{"formula": "methylated amorphous SiO2 (a model of SiOCH), with 2.8 Si-CH3 and 1.4 OH per nm²", "case": "reaction O-H* + AlHMe2 → O-AlHMe* + CH4 (AlHMe2 = hydridodimethylaluminium), 1.45 nm² cell", "xc": "r2SCAN+rVV10", "remark": "one patch of a glass that a learned potential made; the slab may have a lower form", "d_Al-O (new bond, product state) [angstrom]": 1.70}
{"formula": "Ru (elemental ruthenium)", "sg": "P6₃/mmc", "case": "boron atoms inserted at random interstitial positions, c = 6.2/100 per lattice site", "xc": "PBEsol", "minimum B–B nearest-neighbor distance [angstrom]": 2.05, "smallest separation between any boron atom and its nearest ruthenium neighbour [angstrom]": 1.99, "minimum Ru–Ru nearest-neighbor distance [angstrom]": 2.49}
{"formula": "(2,4-dimethylpentadienyl)(ethylcyclopentadienyl)ruthenium adsorbed on hydroxylated monoclinic ZrO2(-111), with 4.5 bridging OH per nm²", "case": "associative (non-dissociative) adsorption at 0.75 nm⁻²", "xc": "RPBE-D3//r2SCAN+rVV10", "remark": "not checked against measurements", "adsorption energy (negative if bound) [eV]": -1.04}
{"formula": "gas-phase reaction B(NHMe)3 → BH(NHMe)2 + HN=CH2", "xc": "PBE0-D3(BJ)", "remark": "not checked against measurements", "reaction enthalpy at 298 K [kJ mol⁻¹]": 188.3, "ΔS(298 K, 1 bar) for the reaction [J/(mol K)]": 168}
{"formula": "MoO₂(CH₃)Cl* fragmentation step giving MoO₂Cl* + CH₃* on an Mo(110) slab", "xc": "optB88-vdW//rev-vdW-DF2", "remark": "the same calculation in rev-vdW-DF2 missed its lab check; the barrier may be too low, as DFT didn't follow the whole path", "activation barrier relative to the adsorbed reactant [eV]": 0.35}
{"formula": "reduced-density amorphous InGaZnO₄ (ρ = 4.75 g cm⁻³)", "case": "O atom (bonded to 1 In, 1 Ga and 1 Zn at 1.83 to 2.09 Å), pristine, quenched model 3", "xc": "HSE06 on r2SCAN geometries", "remark": "such values missed their lab check; a learned potential made the glass", "nuclear quadrupole coupling constant C_Q of ¹⁷O [MHz]": 4.57}
{"formula": "beta-Si3N4", "sg": "P63/m", "case": "C on Si's site next to a vacancy of N, charge 0, spin 1/2, on the N site with 3 Si at a mean 1.73 Å, about Cs symmetry, nucleus: Si with 4 N at 1.72 to 1.76 Å, 2.83 Å from the atom with the most spin, mean of 2 alike", "xc": "HSE06", "remark": "the isotropic part lacks core polarization", "²⁹Si isotropic hyperfine coupling constant [MHz]": -41.4, "A_dip(²⁹Si) (A∥ = A_iso + 2A_dip) [MHz]": -2.41}
{"formula": "Mo on Hf's site in a stack of monoclinic HfO2(010) between Mo(110) electrodes with 5.6 more O per nm²", "case": "in the m-HfO₂ dielectric, 10.5 Å from the terminating plane of the electrode at interface 2, first shell of 7 O, density per area 9.4×10¹³ cm⁻²", "xc": "r2SCAN", "remark": "one site in one model", "charge state adopted at the electrode's Fermi energy [e]": 0.00, "number of electrons transferred from the defect to the electrode (Bader)": 0.00, "Bader effective charge of the Mo atom (negative = electrons gained) [e]": 2.32, "shortest bond length of the Mo atom, to O [angstrom]": 2.01}